Computed values

formula; method; volume [Å³/atom]
double perovskite Cs2F6NaSc; r2SCAN+rVV10; 16.7